Calculated properties

formula & space group & system & theory & remark & result \\
\hline
Cd4TeSeS2 & I-42m & Li on Cd's site & r2SCAN+rVV10 with HSE06 band edges & - & transition level above valence band (0/-1) 0.09 eV; transition level below conduction band (0/-1) 1.50 eV \\
β-Si3N4 & P63/m & P on Si's site next to a vacancy of Si & hybrid DFT (HSE06) & the host may rearrange around P_Si–v_Si(-1); the host may rearrange around P_Si–v_Si(-2); P_Si–v_Si can rearrange into a lower defect & transition level above valence band (-1/-2) 2.76 eV; transition level below conduction band (-1/-2) 3.01 eV \\
barium bismuth oxide Ba$_{3}$Bi$_{2}$O$_{7}$ & I4/mmm, No. 139 & - & DFT (r2SCAN) & - & states at Fermi level with spin-orbit coupling 0.15 per eV per atom \\
γ-cupric molybdate(010) & - & top layer O, then O, Cu, MoO and O & DFT (r2SCAN) & - & moment within spheres of topmost atoms (Cu) 0.51 μB \\
monoclinic hafnium(IV) oxide & P2$_{1}$/c, No. 14 & Ba substitutional on Hf neighboring a vacancy on the O sublattice & DFT (r2SCAN) & - & binding energy (positive if they attract) (Ba_Hf(-2) + v_O(+2) → Ba_Hf–v_O(0)) 3.03 eV; binding energy (positive if they attract) (Ba_Hf(-2) + v_O(+1) → Ba_Hf–v_O(-1)) 1.98 eV; binding energy (positive if they attract) (Ba_Hf(-2) + v_O(0) → Ba_Hf–v_O(-2)) 0.85 eV; binding energy (positive if they attract) (Ba_Hf(-2) + v_O(-1) → Ba_Hf–v_O(-3)) 0.61 eV \\
As$_{2}$Ca$_{4}$S(100) & I$\bar{4}$2d, No. 122 & top layer half a layer of S, then 2 Ca, from the bulk band edges & hybrid DFT (HSE06) & - & electron affinity 1.63 eV \\
CsAgHfTe3 & P21/m & interstitial Te, in the growth that favours it most & r2SCAN+rVV10 with HSE06 band edges & further charges may be stable & formation energy with Fermi level in mid gap 0.98 eV \\
magnesium ferrite (MgFe$_{2}$O$_{4}$) & Cmcm, No. 63 & (001) slab, top layer O, then Fe, from the bulk band edges & hybrid DFT (HSE06) & - & ionization energy 7.41 eV \\
zinc-blende InP & F-43m & Se on P's site next to Sn on In's site & hybrid DFT (HSE06) & shallow levels aren't counted & highest stable charge 2 e; lowest stable charge 0 e \\
calcium titanium oxide CaTi$_{2}$O$_{5}$ & Pbam, No. 55 & (100) slab, top layer 2 O, then Ca and TiO$_{2}$, from the bulk band edges & hybrid DFT (HSE06) & - & ionization energy 8.09 eV \\
BNa$_{2}$O$_{5}$U(100) & Cmcm, No. 63 & top layer NaO, then UO$_{3}$B & r2SCAN+U & - & computed gap at face 1.90 eV \\
titanium tantalum oxide TiTa$_{2}$O$_{6}$ & P$\bar{1}$, No. 2 & (010) slab, top layer Ta, then Ti$_{2}$O$_{6}$ & DFT (r2SCAN) & - & surface energy 1.34 J/m2 \\
monoclinic zirconium(IV) oxide & P2$_{1}$/c, No. 14 & vacancy on the O sublattice neighboring a vacancy on the O sublattice & hybrid DFT (HSE06) & - & transition level above valence band (+4/+3) 3.32 eV; transition level below conduction band (+4/+3) 1.88 eV; transition level above valence band (+3/+2) 3.53 eV; transition level below conduction band (+3/+2) 1.67 eV; transition level above valence band (+2/+1) 3.75 eV; transition level below conduction band (+2/+1) 1.46 eV \\
zinc hafnium nitride ZnHfN$_{2}$ & I4$_{1}$/amd, No. 141 & (100) slab, top layer ZnHfN$_{2}$, then ZnHfN$_{2}$, from the bulk band edges & hybrid DFT (HSE06) & - & ionization energy 4.54 eV \\
Cu10Te4S13 & Cm & F on S's site, site 4b at 0.37 0.37 0.52, in the growth that favours it most & r2SCAN with HSE06 band edges & further charges may be stable & formation energy with Fermi level in mid gap 1.13 eV \\
CsOH·2H$_{2}$O(100) & Pca2$_{1}$, No. 29 & top layer OH, then H and OH, from the bulk band edges & DFT (r2SCAN) & - & ionization energy 6.67 eV \\
hafnium palladium germanide HfPdGe & P2$_{1}$/m, No. 11 & (100) slab, top layer Hf, then Pd & DFT (r2SCAN) & - & surface energy 2.19 J/m2 \\
benitoite-type KMgO$_{9}$P$_{3}$ & - & vacancy on the Mg sublattice, at the allowed chemical potentials that minimize its formation energy & r2SCAN with HSE06 band edges & further charges may be stable & formation energy with Fermi level in mid gap 1.27 eV \\
BaBi2O4 & C2/m & self-trapped electron & r2SCAN+rVV10 & no self-trapped carrier was found & trapping energy 0.00 eV \\
Zr$_{0.938}$V$_{0.062}$O$_{2}$ & P2$_{1}$/c, No. 14 & randomly substituted solid solution & DFT (r2SCAN) & - & formation energy -3.65 eV/atom \\
bismuth scandium molybdenum oxide BiScMoO$_{6}$ & P$\bar{3}$1c, No. 163 & (10$\bar{1}$2) slab, top layer 2 O, then O, from the bulk band edges & hybrid DFT (HSE06) & - & electron affinity 5.07 eV \\
Zn2GaPN4 & I-4 & Ga vacancy & r2SCAN with HSE06 band edges & - & zero phonon line (electron capture at charge -2) 1.64 eV; relaxation energy (electron capture at charge -2) 0.68 eV; mean phonon energy (electron capture at charge -2) 84 meV; lower bound on the Huang Rhys factor (electron capture at charge -2) 8.1; classical barrier to nonradiative capture (electron capture at charge -2) 0.34 eV; emission peak if radiative (electron capture at charge -2) 0.96 eV \\
elemental phosphorus (P) & P$\bar{3}$m1, No. 164 & (0001) slab, top layer P, then P, from the bulk band edges & r2SCAN+rVV10 & - & ionization energy 5.07 eV \\
HfZrO4 & Pc & Y on Zr's site, an ordered alloy & DFT (r2SCAN) & the host may rearrange around Y_Zr(+1) & transition level above valence band (+1/0) -0.14 eV \\